Computed values

Compound, Symmetry, System, Theory, Remark, Result
orthorhombic Pt₅Co (010), Cmmm, thickness t = 17.4 Å, MACE-MPA-0 (machine-learned potential), -, surface energy per unit area 1.86 J m-2
RhZnSb, F-43m, "neutral Sb vacancy, 24-atom cell", DFT-HSE06, -, mean density of states in a window of roughly ±0.4 eV centred on E_F 0.421 states/eV per atom
cubic Al₂Nb₃C, P4₁32, "silver-on-niobium substitution (Ag_{Nb}), 1-in-12 replacement", r2SCAN+SOC, -, calculated ε(lowest unoccupied) − ε(highest occupied) 0.000 eV
cubic IrHf₂, Fd-3m, "niobium-on-hafnium substitution (Nb_{Hf}) (6-fold site), 1-in-16 replacement", DFT-PBEsol, -, substitution energy 0.60 eV
Rb2AgCoCl6, P-3m1, -, DFT-HSE06, -, enthalpy of formation -1.30 eV atom⁻¹
monoclinic Mo₄Se₂STe₅, Cm, -, rev-vdW-DF2, -, excess enthalpy over a mechanical mixture of Cm Mo₄S₃Te₅ and Cm Mo₄Se₃Te₅ 1.895 meV atom⁻¹; orientationally averaged effective hole mass (harmonic average) 1.520 m_0
orthorhombic AlCuPtPd, Fmmm, -, optB88-vdW, -, mean density of states in a window of roughly ±0.4 eV centred on E_F 0.269 states/eV per atom
rhombohedral Al₃InP₄, R3m, "neutral phosphorus monovacancy (V_{P}) (site 2 of 4), periodic cell with 32 atoms", DFT-HSE06, doubtful, calculated largest energy gap near the Fermi level 0.607 eV; total spin moment per cell 0.250 Bohr magnetons; maximum local spin moment 0.020 Bohr magnetons